Computed values

gaseous GeMe3(OMe), name: methoxytrimethylgermane by ωB97X-D3(BJ) → maximum bond angle θ(C-Ge-O) 109 degrees